{"formula": "AlZn5SeTe5", "sg": "P1", "case": "far pair", "xc": "r²SCAN", "remark": "doubtful", "energy of the pair relative to the two isolated defects [eV]": 0.113}
{"formula": "GaAlBN3", "sg": "No. 9", "case": "neutral B-on-Al antisite defect, 36 atoms/cell", "xc": "HSE", "mean radial displacement of the defect's first coordination shell (positive outward) [Å]": -0.202, "maximum host-atom displacement [Å]": 0.215}
{"formula": "In2GaP2As", "sg": "No. 164", "case": "(10-10)-oriented surface, thickness t = 9.9 Å", "xc": "mTASK", "near-Fermi-level density of states (DOS, window half-width ≈ 0.2 eV) [states/eV per atom]": 0.142}
{"formula": "LaYNiCu intermetallic", "sg": "No. 216", "xc": "PET-OMat-S (machine-learned potential)", "bulk modulus [GPa]": 67}